Calculated properties

compound & space group & system & method & remark & result & experiment \\
\hline
Cr3Ir & Pm-3n & Pb substituting for Ir, 1 in 8 & HSE06 & doubtful: it includes the strain energy of another functional's geometry & energy of substitution 2.8 eV & - \\
Mo3Ta2 & I4/mmm & neutral Mo vacancy (14-fold site), 25-atom host supercell & SOGGA & - & DOS within ~0.4 eV of EF 0.723 states/eV per atom & - \\
HCoOCl (11-20) surface & P6_3mc & 6.6 Å thick film & HSE06 & - & magnetic moment per atom 0.8 μB per atom & - \\
Ba3SrNi2H8 & Amm2 & - & vdW-DF3-opt2 & - & excess enthalpy over a mechanical mixture of I4/mmm Sr2NiH4 and I4/mmm Ba2NiH4 6.205 meV atom⁻¹ & - \\
Cs2Ca2PAs & P4mm & La substituting for Ca, 1 in 8 & PBEsol & doubtful & net μ_spin per cell 0.188 μ_B; largest on-site spin moment 0.010 μ_B & - \\
Zn4RhZr5 (110) surface & P4/mmm & 4.7 Å thick film & r2SCAN & - & mean nearest-neighbor separation 2.781 Å; distance between the top and bottom atomic planes of the slab 2.583 Å; shortest interatomic distance 2.609 Å & - \\
ordered Cd0.4Zn0.6S & C2 & substitutional In on the Zn site (site 2 of 2), 1 out of 9 & HSE06 & doubtful: it includes the strain energy of another functional's geometry & energy of substitution 1.9 eV & - \\
Bi2Se3 & P21/m & (100) surface, 21.7 Å film & r2SCAN & - & theoretical direct band gap 1.404 eV & bulk Bi2Se3 (tetradymite, R-3m): band gap = 0.27 eV (298 K) \\
Ga3CuGd & I4mm & - & PBEsol+U & - & magnetic moment per atom 1.4 μB per atom & - \\
In6AsSb5 & P4mm & neutral Sb vacancy (site 1 of 5), 24-atom host supercell & HSE06 & - & DOS within ~0.4 eV of EF 0.363 states/eV per atom & - \\
BiInScO2 & I4mm & - & HSE06 & - & DOS within ~0.4 eV of EF 0.165 states/eV per atom; excess enthalpy over a mechanical mixture of I4/mmm Sc2BiO2 and I4/mmm In2BiO2 2.274 meV atom⁻¹ & - \\
TaTiVC3 & P3m1 & neutral C vacancy (next to 3 Ta and 3 Ti), vs. pure elements, 24 atoms/cell & HSE06 & doubtful: it includes the strain energy of another functional's geometry & E_form 1.0 eV & - \\